Simulation summary

AgHg2AlS4 (I-42m) (temperature: 300) was studied in HSE06, where its lattice thermal conductivity along c at 300 K by the Boltzmann equation in HSE06 equals 0.75 W/(m K).

Within Boltzmann equation in r2SCAN+rVV10, with Cd's mass set to 65.4, CdIn4P4S (R3m) (temperature: 300, grain: 20, mass of: Cd, mass: 65.4) is found to have a mean lattice thermal conductivity in grains of 20 nm at 300 K by the Boltzmann equation in r2SCAN, with one element's mass changed of 3.50 W/(m K).

Within r2SCAN with independent particles and HSE06's gap, where absorption reaches 1 per μm, PdSe2O5 (C2/c) (remark: 0.52 eV above the gap) is found to have a photon energy at which absorption reaches 1 per μm of 3.51 eV.

Within r2SCAN, CsZnP (P6_3/mmc) is found to have a net magnetic moment of 0.00 μB/atom.